{"formula": "Au₃La₂Sb", "sg": "Pmm2", "case": "+1% biaxial strain in the (001) plane", "xc": "DFT (PBE)", "first-shell Sb bond distance (max.) [angstrom]": 2.774, "perpendicular strain ε_⊥ along the (001) normal [%]": -0.900}
{"formula": "RhSr₄SbO₈", "sg": "C2/m", "case": "+1.5% uniaxial strain along [010]", "xc": "DFT (PBEsol)", "first-shell Sb bond distance (max.) [angstrom]": 2.031, "average Poisson strain [%]": -0.296}
{"formula": "orthorhombic zinc monoantimonide", "sg": "Pbca", "xc": "DFT (PBEsol)", "first-shell Sb bond distance (max.) [angstrom]": 2.852}
{"formula": "indium monoantimonide", "sg": "Pmmn", "xc": "DFT (PBE)", "first-shell Sb bond distance (max.) [angstrom]": 3.113}